DFT results

Crystal & Case & Functional & Remark & Result \\
\hline
antipolar o-Hf$_{0.5}$Zr$_{0.5}$O$_2$ (Pbca) with 12.5% of cation sites occupied by La and 12.5% by Ta & stress-free, one quasi-random Hf12Zr12La4Ta4O64 cell & r2SCAN+rVV10 & - & effective number of nearest neighbors of La 6.8; average bond distance of La to its bonded neighbors 2.369 angstrom; effective number of nearest neighbors of Hf 6.7; average bond distance of Hf to its bonded neighbors 2.143 angstrom; effective number of nearest neighbors of Zr 6.7; average bond distance of Zr to its bonded neighbors 2.154 angstrom \\
β-Si3N4(0001) with 6.0 NH2 and 6.0 NH per nm² & band of the N-H stretch of hydrogen-bonded NH2 bonded to Si (one mode per cell) at the reacting site after the step N-H* + Hf(NEtMe)4 → N-Hf(NEtMe)3* + HNEtMe, 1.5 nm² cell & GGA-PBEsol & not checked against measurements; the product may have lower forms & infrared intensity per cell for polarization perpendicular to the surface 82 km/mol \\